Simulation summary

With HSE06 on r²SCAN geometries, we obtain for an O atom (bonded to 1 Ga and 2 Zn; 1.76 Å from the defect) at interstitial H (charge +1; as a hydroxyl; nearest metals Ga at 2.4 Å, Ga at 2.5 Å, Zn at 2.9 Å, Zn at 3.1 Å and Ga at 3.2 Å) in InGaZnO$_4$ (amorphous, low density, 5.24 g/cm³) (remark: such values missed their lab check; a learned potential made the glass) a ¹⁷O quadrupolar coupling constant C_Q of 3.35 MHz.